{"compound": "monoclinic La₂Ga₄O₉", "space_group": "C2/m, No. 12", "system": "non-spin-polarized", "method": "DFT-r2SCAN", "computed minimum direct band gap [eV]": 3.56}
{"compound": "K3Mn2O8", "space_group": "P21/m", "method": "DFT-HSE06", "computed minimum direct band gap [eV]": 1.21, "crystal density [g/cc]": 2.79, "decomposition energy (negative if stable) [meV atom⁻¹]": 122}
{"compound": "monoclinic HfSnO₄", "space_group": "P2/c, No. 13", "method": "DFT-HSE06", "computed minimum direct band gap [eV]": 5.31, "crystal density [g/cc]": 8.29, "decomposition energy (negative if stable) [meV atom⁻¹]": 28}
{"compound": "Mg2ScCr3S8", "space_group": "R-3m", "method": "DFT-HSE06", "computed minimum direct band gap [eV]": 2.89}
{"compound": "rhombohedral CdAl₄As₄Se", "space_group": "R3m, No. 160", "method": "DFT-HSE06", "computed minimum direct band gap [eV]": 2.42, "computed band gap including spin-orbit coupling [eV]": 2.12}
{"compound": "tetragonal Sr₃Zr₂O₇", "space_group": "I4/mmm, No. 139", "method": "DFT-HSE06", "computed minimum direct band gap [eV]": 5.03}
{"compound": "monoclinic ordered ZnSnSb₁.₅P₀.₅", "space_group": "C2, No. 5", "method": "DFT-HSE06", "computed minimum direct band gap [eV]": 0.58, "crystal density [g/cc]": 5.44, "decomposition energy (negative if stable) [meV atom⁻¹]": 23}
{"compound": "rhombohedral Bi₃AsTe₆", "space_group": "R3m, No. 160", "method": "DFT-HSE06", "computed minimum direct band gap [eV]": 0.65, "computed band gap including spin-orbit coupling [eV]": 0.07}
{"compound": "monoclinic PbSnS₂", "space_group": "P2₁/m, No. 11", "method": "DFT-HSE06", "computed minimum direct band gap [eV]": 1.54}
{"compound": "chalcopyrite BeSiAs₂", "method": "DFT-HSE06", "computed minimum direct band gap [eV]": 1.66, "computed band gap including spin-orbit coupling [eV]": 1.56}
{"compound": "trigonal CaSiTeO₆", "space_group": "P312, No. 149", "method": "DFT-HSE06", "computed minimum direct band gap [eV]": 5.74, "computed band gap including spin-orbit coupling [eV]": 5.47}
{"compound": "monoclinic K₃GdBr₃Cl₃", "space_group": "P2₁, No. 4", "method": "DFT-HSE06", "computed minimum direct band gap [eV]": 5.86, "computed band gap including spin-orbit coupling [eV]": 5.61}
{"compound": "chalcopyrite BeSnAs₂", "method": "DFT-HSE06", "computed minimum direct band gap [eV]": 1.54}
{"compound": "orthorhombic CsNaTiO₃", "space_group": "Cmcm, No. 63", "method": "DFT-HSE06", "computed minimum direct band gap [eV]": 5.30, "computed band gap including spin-orbit coupling [eV]": 5.24, "crystal density [g/cc]": 4.37, "decomposition energy (negative if stable) [meV atom⁻¹]": 12}
{"compound": "triclinic (CH₇N₄)(C₃H₂O₅N₅)", "space_group": "P1̄, No. 2", "method": "DFT-HSE06", "computed minimum direct band gap [eV]": 2.66}
{"compound": "inverse spinel Zn2SnO4", "space_group": "Imma", "method": "DFT-HSE06", "computed minimum direct band gap [eV]": 2.82, "computed band gap including spin-orbit coupling [eV]": 2.82}
{"compound": "SrCaMnO4", "space_group": "I4mm", "method": "DFT-r2SCAN", "computed minimum direct band gap [eV]": 1.29}
{"compound": "rhombohedral ordered Ga₀.₅Al₀.₅Sb", "space_group": "R3m, No. 160", "method": "HSE06+D3", "computed minimum direct band gap [eV]": 1.21, "crystal density [g/cc]": 5.07, "decomposition energy (negative if stable) [meV atom⁻¹]": 4}
{"compound": "InSbSe", "space_group": "Pbam", "method": "DFT-HSE06", "computed minimum direct band gap [eV]": 1.17}
{"compound": "orthorhombic calcium orthostannate", "space_group": "Pbam, No. 55", "method": "DFT-r2SCAN", "computed minimum direct band gap [eV]": 3.52, "measured": "band gap = 5.05 eV"}
{"compound": "orthorhombic Rb₂ErCl₅", "space_group": "Pnma, No. 62", "method": "DFT-HSE06", "remark": "4f levels left out", "computed minimum direct band gap [eV]": 6.25, "computed band gap including spin-orbit coupling [eV]": 6.22}
{"compound": "tetragonal ordered Mg₀.₅Hg₀.₅Te", "space_group": "I4̄2d, No. 122", "method": "DFT-HSE06", "computed minimum direct band gap [eV]": 1.56, "computed band gap including spin-orbit coupling [eV]": 1.27}
{"compound": "rhombohedral strontium arsenate", "space_group": "R3̄m, No. 166", "method": "DFT-HSE06", "computed minimum direct band gap [eV]": 6.27, "computed band gap including spin-orbit coupling [eV]": 6.22}
{"compound": "α-silver orthovanadate", "method": "DFT-HSE06", "computed minimum direct band gap [eV]": 2.45}